Calculated properties

crystal	space group	functional	calculated density [g/cm3]	signed distance to the hull of all other phases (positive above) [meV atom⁻¹]	energy of cohesion [eV/atom]	density of states at the Fermi energy [per eV per atom]
Ca3Al4B12	I4/mmm	r²SCAN	2.45	16	5.39	0.10